DFT (r2SCAN) predicts that ordered Hf0.5Ti0.5O2 (I4_1/amd) has a net magnetization of 0.00 μB/atom.
DFT (r2SCAN) gives SrPt3O4 (Pm-3n) a net magnetization of 0.00 μB/atom.
DFT (r2SCAN) predicts that Pd6PbNaO8 (Pm-3) has a net magnetization of 0.04 μB/atom.
DFT (r2SCAN) predicts that ordered Hg0.5Cd0.5I2 (P-4m2) has a net magnetization of 0.00 μB/atom.
DFT (r2SCAN) gives Ir2PtRbO6 (Cmmm) a net magnetization of 0.00 μB/atom.
DFT-PBEsol predicts that MgNi3Ge2 (P6mm) has a net magnetization of 0.00 μB/atom.
DFT (r2SCAN) predicts that Au4Ag4Li (I4/mmm) has a net magnetization of 0.00 μB/atom.
DFT (r2SCAN) gives Ir2As (Fm-3m) a net magnetization of 0.00 μB/atom.
SCAN predicts that TcMnPbBaO6 (F-43m) has a net magnetization of 0.00 μB/atom.
r2SCAN+D4 predicts that AgTe2 (P-3m1) has a net magnetization of 0.00 μB/atom.
r2SCAN+U gives CrBiO3 (P-1) a net magnetization of 0.00 μB/atom. In experiments on CrBiO3 (C2/c), the saturation moment per atom is 0.01 μB (in a saturating field, approximate weak net moment of antiferromagnet, below 120 K).
DFT (r2SCAN) gives Mo3O7F2 (C2) a net magnetization of 0.00 μB/atom.